{"compound": "KBa₂AgO₄", "space_group": "I4/mmm", "method": "r2SCAN+rVV10", "net magnetic moment [μB/atom]": 0.00}
{"compound": "NdRuSi₃", "space_group": "I4mm", "method": "r2SCAN meta-GGA", "remark": "4f moments left out", "net magnetic moment [μB/atom]": 0.00}
{"compound": "double perovskite Ba₂LuBiO₆", "method": "HSE06 hybrid DFT", "net magnetic moment [μB/atom]": 0.00}
{"compound": "SrCaNi₂P₂", "space_group": "P6₃/mmc", "method": "r2SCAN meta-GGA", "net magnetic moment [μB/atom]": 0.00}